Simulation summary

transition-state theory on r2SCAN+rVV10 predicts that the reaction Mo(NtBu)2(NMe2)2 → Mo(NtBu)(NMe2)2* + NtBu* (Mo(NtBu)2(NMe2)2 = bis(tert-butylimido)bis(dimethylamido)molybdenum) at a full inhibitor layer of 3-hexyne (bound by hexyne → C6H9* + ½ H2; 3.3 per nm²) on clean (110) facet of Mo (1.54 nm² cell, gas at 10 Pa) (remark: not checked against measurements; from a constrained structure, not a true saddle; its electronic state is in doubt; the final products' energy is unknown; with estimated vibrations) has a base-10 logarithm of the per-site net rate in s⁻¹ at 150 °C, assuming no competing reactions of -70.1, a base-10 logarithm of the per-site net rate in s⁻¹ at 250 °C, assuming no competing reactions of -57.9 and a base-10 logarithm of the per-site net rate in s⁻¹ at 350 °C, assuming no competing reactions of -49.6.

RPBE//rev-vdW-DF2 gives Zr2Zn (space group I4/mmm) (remark: not checked against measurements; has imaginary modes) an enthalpy of formation at 298 K (harmonic approximation) of -0.173 eV per atom.

RPBE-D3//r2SCAN+rVV10 gives C2H6 adsorbed on bare Cu2O(111) (coverage 0.81 per nm², intact) an adsorption energy, defined as E(adsorbate/surface) − E(surface) − E(free adsorbate) of -0.49 eV.

ωB97M-V//ωB97X-D3(BJ) predicts that gaseous CH3NCCH3 (remark: not checked against measurements) has an adiabatic electron affinity (EA_a) of 0.61 eV.